First-principles data

With PBEsol, we obtain for MgPtTiO4 [Imma] (under uniaxial strain of -2% in the [001] direction) a cell parameter a of 5.737 Å, a unit-cell parameter b of 5.954 Å, a unit-cell parameter c of 9.652 Å, a mass density of 6.675 g cm⁻³, an average nearest-neighbor distance of 1.991 Å and a shortest Mg–X distance (X in the first shell) of 1.992 Å.